Calculated properties

Within transition-state theory on r2SCAN-D4//PBE0-D3(BJ), the gas-phase reaction SiH3(CF3) → SiH2 + CHF3 (remark: not checked against measurements) is found to have a log10 of the high-pressure-limit unimolecular rate constant k∞ in s⁻¹ at 200 °C of -17.4, a log10 of the high-pressure-limit unimolecular rate constant k∞ in s⁻¹ at 300 °C of -12.0 and a log10 of the high-pressure-limit unimolecular rate constant k∞ in s⁻¹ at 400 °C of -8.2.
Within transition-state theory on ωB97M-V//PBE0-D3(BJ), the gas-phase reaction BH2(OEt) → BH + EtOH (remark: not checked against measurements; the saddle lies below the separated products) is found to have a log10 of the high-pressure-limit unimolecular rate constant k∞ in s⁻¹ at 200 °C of -37.7, a log10 of the high-pressure-limit unimolecular rate constant k∞ in s⁻¹ at 300 °C of -28.1 and a log10 of the high-pressure-limit unimolecular rate constant k∞ in s⁻¹ at 400 °C of -21.7.
Within transition-state theory on ωB97M(2)//PBE0-D3(BJ), the gas-phase reaction SnH3I → SnH2 + HI (remark: not checked against measurements) is found to have a log10 of the high-pressure-limit unimolecular rate constant k∞ in s⁻¹ at 200 °C of -7.2, a log10 of the high-pressure-limit unimolecular rate constant k∞ in s⁻¹ at 300 °C of -3.5 and a log10 of the high-pressure-limit unimolecular rate constant k∞ in s⁻¹ at 400 °C of -0.9.
Within transition-state theory on PBE0-D3(BJ), the gas-phase reaction SiMe3(StBu) → SiMe3(SH) + Me2C=CH2 (remark: not checked against measurements) is found to have a log10 of the high-pressure-limit unimolecular rate constant k∞ in s⁻¹ at 200 °C of -9.9, a log10 of the high-pressure-limit unimolecular rate constant k∞ in s⁻¹ at 300 °C of -5.7 and a log10 of the high-pressure-limit unimolecular rate constant k∞ in s⁻¹ at 400 °C of -2.8.
the gas-phase reaction SiCl3(NHtBu) → SiCl3(NH2) + Me2C=CH2 was studied in transition-state theory on ωB97M(2)//PBE0-D3(BJ) (remark: not checked against measurements), where its log10 of the high-pressure-limit unimolecular rate constant k∞ in s⁻¹ at 200 °C equals -16.9, its log10 of the high-pressure-limit unimolecular rate constant k∞ in s⁻¹ at 300 °C equals -11.5 and its log10 of the high-pressure-limit unimolecular rate constant k∞ in s⁻¹ at 400 °C equals -7.7.
Within transition-state theory on PBE0-D3(BJ), the gas-phase reaction Be(OiPr)2 → BeH(OiPr) + Me2CO (remark: not checked against measurements; the saddle lies below the separated products) is found to have a log10 of the high-pressure-limit unimolecular rate constant k∞ in s⁻¹ at 200 °C of -4.8, a log10 of the high-pressure-limit unimolecular rate constant k∞ in s⁻¹ at 300 °C of -1.6 and a log10 of the high-pressure-limit unimolecular rate constant k∞ in s⁻¹ at 400 °C of 0.6.
the gas-phase reaction Lu(OEt)3 → Lu(OH)(OEt)2 + C2H4 was studied in transition-state theory on ωB97M(2)//PBE0-D3(BJ) (remark: not checked against measurements), where its log10 of the high-pressure-limit unimolecular rate constant k∞ in s⁻¹ at 200 °C equals -17.6, its log10 of the high-pressure-limit unimolecular rate constant k∞ in s⁻¹ at 300 °C equals -12.1 and its log10 of the high-pressure-limit unimolecular rate constant k∞ in s⁻¹ at 400 °C equals -8.3.
Within transition-state theory on PBE0-D3(BJ), the gas-phase reaction TaF4(NEt2) → TaHF4 + EtN=CHMe (remark: not checked against measurements; the saddle lies below the separated products) is found to have a log10 of the high-pressure-limit unimolecular rate constant k∞ in s⁻¹ at 200 °C of -6.3, a log10 of the high-pressure-limit unimolecular rate constant k∞ in s⁻¹ at 300 °C of -2.9 and a log10 of the high-pressure-limit unimolecular rate constant k∞ in s⁻¹ at 400 °C of -0.4.
Within transition-state theory on ωB97M-V//PBE0-D3(BJ), the gas-phase reaction In(NEt2)3 → In(NHEt)(NEt2)2 + C2H4 (remark: not checked against measurements) is found to have a log10 of the high-pressure-limit unimolecular rate constant k∞ in s⁻¹ at 200 °C of -15.1, a log10 of the high-pressure-limit unimolecular rate constant k∞ in s⁻¹ at 300 °C of -10.1 and a log10 of the high-pressure-limit unimolecular rate constant k∞ in s⁻¹ at 400 °C of -6.5.
Within transition-state theory on CCSD(T)//PBE0-D3(BJ), the gas-phase reaction AlMe2(nPr) → AlHMe2 + propene (remark: not checked against measurements) is found to have a log10 of the high-pressure-limit unimolecular rate constant k∞ in s⁻¹ at 200 °C of -1.3, a log10 of the high-pressure-limit unimolecular rate constant k∞ in s⁻¹ at 300 °C of 1.2 and a log10 of the high-pressure-limit unimolecular rate constant k∞ in s⁻¹ at 400 °C of 3.0.
Within transition-state theory on PBE0-D3(BJ), the gas-phase reaction Si(NEtMe)4 → Si(NHMe)(NEtMe)3 + C2H4 (remark: not checked against measurements) is found to have a log10 of the high-pressure-limit unimolecular rate constant k∞ in s⁻¹ at 200 °C of -18.6, a log10 of the high-pressure-limit unimolecular rate constant k∞ in s⁻¹ at 300 °C of -13.0 and a log10 of the high-pressure-limit unimolecular rate constant k∞ in s⁻¹ at 400 °C of -9.1.
the gas-phase reaction WO2HBr → WO2 + HBr was studied in transition-state theory on CCSD(T)//PBE0-D3(BJ) (remark: not checked against measurements; the saddle lies below the separated products), where its log10 of the high-pressure-limit unimolecular rate constant k∞ in s⁻¹ at 200 °C equals -22.5, its log10 of the high-pressure-limit unimolecular rate constant k∞ in s⁻¹ at 300 °C equals -15.7 and its log10 of the high-pressure-limit unimolecular rate constant k∞ in s⁻¹ at 400 °C equals -10.9.
the gas-phase reaction Cd(OEt)2 → CdH(OEt) + MeCHO was studied in transition-state theory on ωB97M(2)//PBE0-D3(BJ) (remark: not checked against measurements), where its log10 of the high-pressure-limit unimolecular rate constant k∞ in s⁻¹ at 200 °C equals -2.5, its log10 of the high-pressure-limit unimolecular rate constant k∞ in s⁻¹ at 300 °C equals 0.2 and its log10 of the high-pressure-limit unimolecular rate constant k∞ in s⁻¹ at 400 °C equals 2.2.
Within transition-state theory on ωB97M-V//PBE0-D3(BJ), the gas-phase reaction GaH2(OEt) → GaH + EtOH (remark: not checked against measurements) is found to have a log10 of the high-pressure-limit unimolecular rate constant k∞ in s⁻¹ at 200 °C of -12.7, a log10 of the high-pressure-limit unimolecular rate constant k∞ in s⁻¹ at 300 °C of -8.1 and a log10 of the high-pressure-limit unimolecular rate constant k∞ in s⁻¹ at 400 °C of -4.9.
Within transition-state theory on r2SCAN-D4//PBE0-D3(BJ), the gas-phase reaction AsH2Et → AsH3 + C2H4 (remark: not checked against measurements) is found to have a log10 of the high-pressure-limit unimolecular rate constant k∞ in s⁻¹ at 200 °C of -13.4, a log10 of the high-pressure-limit unimolecular rate constant k∞ in s⁻¹ at 300 °C of -8.7 and a log10 of the high-pressure-limit unimolecular rate constant k∞ in s⁻¹ at 400 °C of -5.3.
Within transition-state theory on ωB97M(2)//PBE0-D3(BJ), the gas-phase reaction GeH3(NHtBu) → GeH2 + tBuNH2 (remark: not checked against measurements) is found to have a log10 of the high-pressure-limit unimolecular rate constant k∞ in s⁻¹ at 200 °C of -12.3, a log10 of the high-pressure-limit unimolecular rate constant k∞ in s⁻¹ at 300 °C of -7.8 and a log10 of the high-pressure-limit unimolecular rate constant k∞ in s⁻¹ at 400 °C of -4.6.
Within transition-state theory on r2SCAN-D4//ωB97M-V, the gas-phase reaction BH3 → BH + H2 (remark: not checked against measurements; the saddle lies below the separated products; the program warned about an electronic state) is found to have a log10 of the high-pressure-limit unimolecular rate constant k∞ in s⁻¹ at 200 °C of -25.1, a log10 of the high-pressure-limit unimolecular rate constant k∞ in s⁻¹ at 300 °C of -18.2 and a log10 of the high-pressure-limit unimolecular rate constant k∞ in s⁻¹ at 400 °C of -13.2.
the gas-phase reaction HfCl3(NiPr2) → HfCl3(NHiPr) + propene was studied in transition-state theory on ωB97M(2)//PBE0-D3(BJ) (remark: not checked against measurements), where its log10 of the high-pressure-limit unimolecular rate constant k∞ in s⁻¹ at 200 °C equals -17.2, its log10 of the high-pressure-limit unimolecular rate constant k∞ in s⁻¹ at 300 °C equals -11.7 and its log10 of the high-pressure-limit unimolecular rate constant k∞ in s⁻¹ at 400 °C equals -7.8.
Within transition-state theory on CCSD(T)//PBE0-D3(BJ), the gas-phase reaction SiF3(OtBu) → SiF3(OH) + Me2C=CH2 (remark: not checked against measurements) is found to have a log10 of the high-pressure-limit unimolecular rate constant k∞ in s⁻¹ at 200 °C of -9.7, a log10 of the high-pressure-limit unimolecular rate constant k∞ in s⁻¹ at 300 °C of -5.5 and a log10 of the high-pressure-limit unimolecular rate constant k∞ in s⁻¹ at 400 °C of -2.5.
the gas-phase reaction SiH3(iPr) → SiH4 + propene was studied in transition-state theory on r2SCAN-D4//PBE0-D3(BJ) (remark: not checked against measurements), where its log10 of the high-pressure-limit unimolecular rate constant k∞ in s⁻¹ at 200 °C equals -21.5, its log10 of the high-pressure-limit unimolecular rate constant k∞ in s⁻¹ at 300 °C equals -15.5 and its log10 of the high-pressure-limit unimolecular rate constant k∞ in s⁻¹ at 400 °C equals -11.2.
Within transition-state theory on r2SCAN-D4//PBE0-D3(BJ), the gas-phase reaction GeCl3(OtBu) → GeCl3(OH) + Me2C=CH2 (remark: not checked against measurements) is found to have a log10 of the high-pressure-limit unimolecular rate constant k∞ in s⁻¹ at 200 °C of -5.3, a log10 of the high-pressure-limit unimolecular rate constant k∞ in s⁻¹ at 300 °C of -1.9 and a log10 of the high-pressure-limit unimolecular rate constant k∞ in s⁻¹ at 400 °C of 0.5.
the gas-phase reaction BCl2(OtBu) → BCl2(OH) + Me2C=CH2 was studied in transition-state theory on r2SCAN-D4//PBE0-D3(BJ) (remark: not checked against measurements), where its log10 of the high-pressure-limit unimolecular rate constant k∞ in s⁻¹ at 200 °C equals -4.5, its log10 of the high-pressure-limit unimolecular rate constant k∞ in s⁻¹ at 300 °C equals -1.2 and its log10 of the high-pressure-limit unimolecular rate constant k∞ in s⁻¹ at 400 °C equals 1.2.
Within transition-state theory on CCSD(T)//PBE0-D3(BJ), the gas-phase reaction TiCpEt3 → TiCpHEt2 + C2H4 (remark: not checked against measurements) is found to have a log10 of the high-pressure-limit unimolecular rate constant k∞ in s⁻¹ at 200 °C of -1.4, a log10 of the high-pressure-limit unimolecular rate constant k∞ in s⁻¹ at 300 °C of 1.1 and a log10 of the high-pressure-limit unimolecular rate constant k∞ in s⁻¹ at 400 °C of 2.9.
the gas-phase reaction Hf(NHtBu)4 → Hf(NH2)(NHtBu)3 + Me2C=CH2 was studied in transition-state theory on ωB97M(2)//PBE0-D3(BJ) (remark: not checked against measurements), where its log10 of the high-pressure-limit unimolecular rate constant k∞ in s⁻¹ at 200 °C equals -19.3, its log10 of the high-pressure-limit unimolecular rate constant k∞ in s⁻¹ at 300 °C equals -13.6 and its log10 of the high-pressure-limit unimolecular rate constant k∞ in s⁻¹ at 400 °C equals -9.5.